{"compound": "Si5C", "space_group": "I-4m2", "system": "+2% uniaxial strain along [001]", "method": "optB88-vdW", "density of states within about 0.2 eV of the Fermi level [states/eV per atom]": 0.028, "energy relative to the unstrained cell [meV/atom]": 3.577, "uniaxial stress, positive in tension [GPa]": 3.459}
{"compound": "AgCuGa2O4", "space_group": "P-6m2", "method": "PBEsol", "remark": "doubtful", "hole mass (harmonic mean over directions) [m_e]": 4.792}
{"compound": "orthorhombic Zr2SiGe", "space_group": "Pmmm, orthorhombic", "method": "r2SCAN", "formation energy [eV/atom]": -0.60}
{"compound": "fluorite-type PtAl2", "space_group": "Fm-3m, cubic", "system": "+2% biaxial strain parallel to (001), zero out-of-plane strain", "method": "PBE", "lowest optical phonon at the zone centre (negative if imaginary) [cm⁻¹]": 207.7}
{"compound": "rhombohedral SrZrPd2Bi2", "space_group": "R3m, rhombohedral", "system": "[1-100] axis strained uniaxially by -1%", "method": "PBEsol", "volume [Å³/atom]": 24.8}
{"compound": "AgAlO2", "space_group": "P63/mmc", "system": "+3% biaxial strain in the (0001) plane", "method": "SevenNet-l3i5+D3(BJ) (machine-learned potential)", "energy relative to the unstrained cell [meV/atom]": 20.93, "mean in-plane stress, positive in tension [GPa]": 9.450}
{"compound": "BePr3PS4", "space_group": "P-43m", "method": "PBEsol", "formation energy [eV/atom]": -1.51}
{"compound": "hexagonal RbMnSe2O6", "space_group": "P63mc, hexagonal", "method": "PBE+U", "largest spin moment on one atom [μB]": 4.180}
{"compound": "B2 TiRu", "space_group": "Pm-3m", "method": "PBEsol", "elastic constant C44 [GPa]": 92.89, "Poisson's ratio (Hill average)": 0.288, "longitudinal speed of sound in a polycrystal [km/s]": 6.662, "transverse speed of sound in a polycrystal [km/s]": 3.635, "elastic Debye temperature [K]": 499.3}
{"compound": "tetragonal RhNi3Al4", "space_group": "P4/mmm, tetragonal", "method": "SevenNet-0 (machine-learned potential)", "bulk modulus [GPa]": 170}
{"compound": "orthorhombic LiLa4MnO8", "space_group": "Cmmm, orthorhombic", "method": "PBE+U", "volume [Å³/atom]": 13.5}
{"compound": "wurtzite AlN", "system": "[0001] axis strained uniaxially by +2.4%", "method": "TPSS", "computed band gap [eV]": 4.26, "experiment": "unstrained AlN (2H, P63mc): band gap = 6.2 eV (direct)"}
{"compound": "trigonal InVCSn", "space_group": "P3m1, trigonal", "system": "under 1 GPa", "method": "PBEsol", "density of states within about 0.2 eV of the Fermi level [states/eV per atom]": 0.649, "spin polarisation near the Fermi level [%]": 28.74, "largest spin moment on one atom [μB]": 0.367}
{"compound": "rock-salt SiC", "space_group": "Fm-3m", "method": "PET-OMAD-S (machine-learned potential)", "energy relative to the R3m structure [meV/atom]": 658.4}
{"compound": "triclinic YNiFeO4", "space_group": "P-1, triclinic", "method": "PBE+U", "volume [Å³/atom]": 12.7}
{"compound": "rhombohedral CoNiSi4", "space_group": "R-3m, rhombohedral", "system": "+1% isotropic strain within the (10-10) plane", "method": "PET-MAD-S 1.6 (machine-learned potential)", "energy relative to the unstrained cell [meV/atom]": 2.235, "mean in-plane stress, positive in tension [GPa]": 2.750}